DFT results

According to rev-vdW-DF2, the band of the Si-O stretch of OH bonded to Si (mixed with the bend of OH bonded to Si; motion of the slab's own bonds; the lower in wavenumber of 2 such; 3 modes per cell) at the reacting site before the step O-HfCl3* + glycol → O-HfCl2(OCH2CH2OH)* + HCl (earlier: HfCl4 binds at O-H and loses Cl as HCl) on α-cristobalite SiO2(101) surface with 4.9 single silanol groups per nm² (slab model with a cell area of 1.6 nm²) has a mean bond length ⟨r⟩ of the stretching bonds of 1.643 angstrom.